DFT results

According to r2SCAN, a neutral Ge vacancy (V$_{\mathrm{Ge}}$) (site 3 of 9) in trigonal Sn$_{7}$Ge$_{9}$ [P3m1] (supercell size: 48 atoms, chemical potential limit: Ge-rich) (remark: doubtful) has a formation energy of 1.6 eV.
According to PET-OMat-S (machine-learned potential), a neutral Cu interstitial defect (Cu$_{\mathrm{i}}$) in tetragonal K$_{2}$TiWN$_{4}$ [I$\bar{4}$] (40-atom cell, chemical potentials of the pure elements) has a formation energy of 1.6 eV.
At the HSE06 level, a neutral N vacancy (V$_{\mathrm{N}}$) (site 2 of 6) in orthorhombic Sc$_{4}$InAlN$_{6}$ [Pmm2] (48-atom cell, chemical potentials of the pure elements) (remark: doubtful: it includes the strain energy of another functional's geometry) shows a formation energy of 4.2 eV.
At the SevenNet-0 (machine-learned potential) level, a neutral Se antisite on the S site (Se$_{\mathrm{S}}$) (site 1 of 3) in triclinic Hf$_{4}$S$_{3}$Se$_{3}$Te$_{2}$ [P1] (24-atom cell, chemical potentials of the pure elements) (remark: doubtful: it includes the strain energy of another functional's geometry) shows a formation energy of 0.3 eV.